Simulation summary

compound & space group & case & method & remark & result \\
\hline
KDySiO4 & Pnma & neutral O vacancy & r²SCAN & 4f moments left out & M$_{tot}$(with vacancy) − M$_{tot}$(pristine) 0.00 Bohr magnetons \\
GeSi3C4 & Pmn21 & - & DD-RSH-CAM with spin-orbit coupling & - & calculated E$_{gap}$ 3.4 eV \\
WMo$_{2}$Se$_{2}$S$_{12}$ & P312, no. 149 & - & HSE06+D3 & - & formation energy per atom -0.4 eV per atom \\
Co$_{7}$Ge & C2/m, no. 12 & (11$\bar{1}$) surface & r²SCAN & - & γ$_{surf}$ 2.0 J/m2 \\
Cs$_{3}$Ba$_{7}$N & P4/mbm, no. 127 & - & r2SCAN+rVV10 & - & theoretical density 3.16 g/cc; cohesive energy of the solid 2.07 eV per atom \\
MnIrB & Cmcm & (010) surface & r²SCAN & - & γ$_{surf}$ 2.8 J/m2 \\
Na$_{8}$Mg$_{2}$In$_{4}$SnGeTeSe$_{4}$S$_{11}$ & P1, no. 1 & - & HSE06 & - & calculated E$_{g}$ (direct) 2.78 eV; bandgap calculated with spin–orbit coupling (SOC) 2.70 eV \\
AgSbTeO6 & P312 & - & r²SCAN & - & average volume per atom 14 Å³/atom \\